Computed values

Crystal  Symmetry  Functional  D<sub>calc</sub> [g cm⁻³]  Energy above the lowest-energy combination of other phases [meV/atom]  Cohesion energy [eV atom⁻¹]
Na3AsS4  I-43m  r²SCAN  2.59  -26  3.16